Calculated properties

LDA+U gives TiRuTaVO₈ (Imm2) (remark: doubtful: the run may have ended in a false, metastable or unconverged electronic or spin state) a density of states within about 0.4 eV of the Fermi level of 0.422 states/eV per atom and a largest spin moment on one atom of 0.000 μB.
PBEsol predicts that WMo₂Ru₃ (P6̄m2) has a density of states within about 0.4 eV of the Fermi level of 0.906 states/eV per atom.
LDA predicts that Fe₄RuSi₇ (Amm2) (far pair) has a density of states within about 0.4 eV of the Fermi level of 0.624 states/eV per atom.
BEEF-vdW gives P replacing C (site 1 of 4) in Si₇C₄Ge₃ (P1) (1 in 8) a density of states within about 0.4 eV of the Fermi level of 0.185 states/eV per atom.
LDA gives Pd substituting for Au (site 2 of 2) in Au (C2/m) (1 in 27) (remark: doubtful) a density of states within about 0.4 eV of the Fermi level of 0.252 states/eV per atom.
HSE06 predicts that Yb5Ag3 (Fmmm) has a density of states within about 0.4 eV of the Fermi level of 0.520 states/eV per atom.
HSE06 gives As substituting for O in FeMoO4 (F-43m) (1 in 16) a density of states within about 0.4 eV of the Fermi level of 0.001 states/eV per atom, a net spin moment of the cell of 17 μB and a largest spin moment on one atom of 3.632 μB.
rSCAN predicts that a neutral B vacancy defect in La₄B₂N₅ (C2/m) (33-atom cell) has a density of states within about 0.4 eV of the Fermi level of 0.098 states/eV per atom.
HSE06 gives Nb replacing vanadium (site 2 of 4) in HfTa₃V₄C₈ (Pm) (1 in 8) a density of states within about 0.4 eV of the Fermi level of 0.317 states/eV per atom.
r²SCAN+SOC gives Ba replacing K in K₂HfNbO₆ (Fm3̄m) (1 in 8) a density of states within about 0.4 eV of the Fermi level of 0.430 states/eV per atom.
HSE12s gives a neutral Co vacancy defect (site 1 of 3) in NbMoCo₄ (R3̄m) (36-atom cell) a density of states within about 0.4 eV of the Fermi level of 0.390 states/eV per atom, a spin polarisation near the Fermi level of 20.49 %, a net spin moment of the cell of 53.39 μB and a largest spin moment on one atom of 2.337 μB.
LDA gives MgPtAl (Pnma) a density of states within about 0.4 eV of the Fermi level of 0.345 states/eV per atom.
r²SCAN-L gives ZrPd₅Zn₄ (P4/mmm) a density of states within about 0.4 eV of the Fermi level of 0.431 states/eV per atom.
r²SCAN+SOC predicts that Zr₄InC₂S (P6̄m2) has a density of states within about 0.4 eV of the Fermi level of 0.251 states/eV per atom.
r²SCAN predicts that Nb replacing Ti in Hf₃Ti₂Sb₃ (P6₃/mcm) (25% Nb) has a density of states within about 0.4 eV of the Fermi level of 0.769 states/eV per atom.
PBEsol gives a neutral Ge-on-V antisite (site 2 of 3) in V7Ge (I4/mmm) (32-atom cell) a density of states within about 0.4 eV of the Fermi level of 1.064 states/eV per atom.
HSE06 predicts that In substituting for Zn (5-fold site) in SrRh2Zn2 (Fmmm) (1 in 12) has a density of states within about 0.4 eV of the Fermi level of 0.332 states/eV per atom.
r²SCAN+SOC predicts that W substituting for Y in AlB2-type YB2 (P6/mmm) (1 in 18) has a density of states within about 0.4 eV of the Fermi level of 0.268 states/eV per atom.
AM05 predicts that N replacing O in ScGeO (P4/nmm) (1 in 8) (remark: doubtful) has a density of states within about 0.4 eV of the Fermi level of 0.198 states/eV per atom.
r²SCAN+rVV10+SOC predicts that a neutral Sn vacancy defect (site 3 of 3) in Sr₂Ag₃AlSn₄ (P4̄m2) (30-atom cell) has a density of states within about 0.4 eV of the Fermi level of 0.261 states/eV per atom.
r²SCAN gives a neutral Fe-on-Rh antisite in Fe4RhPt (F-43m) (24-atom cell) a density of states within about 0.4 eV of the Fermi level of 0.644 states/eV per atom, a spin polarisation near the Fermi level of -56.39 %, a net spin moment of the cell of 51.41 μB and a largest spin moment on one atom of 3.240 μB.
PBEsol predicts that Ge replacing Sb in Hf₂CSb (R3̄m) (1 in 7) has a density of states within about 0.4 eV of the Fermi level of 0.549 states/eV per atom.
r²SCAN+SOC gives Sn replacing In in inverse perovskite Sc₃InN (1 in 7) a density of states within about 0.4 eV of the Fermi level of 0.477 states/eV per atom.
PBEsol gives a neutral C vacancy (next to 6 V) in TiVInC (P-3m1) (32-atom cell) a density of states within about 0.4 eV of the Fermi level of 0.552 states/eV per atom.
LDA gives α-MoB2 (P6/mmm) a density of states within about 0.4 eV of the Fermi level of 0.495 states/eV per atom.
HSE06 predicts that Hf replacing Nb in NbW₇ (P4/mmm) (1 in 4) has a density of states within about 0.4 eV of the Fermi level of 0.310 states/eV per atom.
mBEEF gives Se substituting for B in AlB2-type ScB2 (P6/mmm) (1 in 16) a density of states within about 0.4 eV of the Fermi level of 0.248 states/eV per atom.
r²SCAN predicts that Ti₉TaPd₁₇ (I4mm) has a density of states within about 0.4 eV of the Fermi level of 0.668 states/eV per atom.
PBEsol predicts that Fe replacing Co (site 1 of 5) in Ru₃Ir₂Co₅ (P3m1) (6.67% Fe) has a density of states within about 0.4 eV of the Fermi level of 1.086 states/eV per atom, a spin polarisation near the Fermi level of -12.89 % and a largest spin moment on one atom of 2.622 μB.
r²SCAN gives Ti2V3Si4 (P21/c) a density of states within about 0.4 eV of the Fermi level of 0.494 states/eV per atom.
PBEsol gives Pt replacing Ir (next to 12 Ir) in RuIr₃ (P6̄m2) (1 in 27) a density of states within about 0.4 eV of the Fermi level of 1.015 states/eV per atom.
r²SCAN+SOC predicts that Hf₆Zr₂N (Fm3̄m) has a density of states within about 0.4 eV of the Fermi level of 0.996 states/eV per atom.